orthorhombic GaNb8 [Fmmm, No. 69] / DFT (r2SCAN) / Nb 4d contribution to N(EF) in states per eV per Nb atom 0.83 / Ga 4s contribution to N(EF) in states per eV per Ga atom 0.035 / Ga 4p contribution to N(EF) in states per eV per Ga atom 0.26
tetragonal Ga2CuPt4Ni [P4/mmm, No. 123] / DFT (r2SCAN) / formation energy from the elements -0.45 eV per atom
monoclinic Na2PTe3 [C2/m, No. 12] / r²SCAN+rVV10 / main component Vzz of the EFG tensor at P 1.42 ×10²¹ V/m² / EFG asymmetry (P) 0.31
La3IrIn2 [Cmmm], 193Ir Mössbauer spectrum / DFT (r2SCAN) / Ir isomer shift relative to Ir metal 3.62 mm/s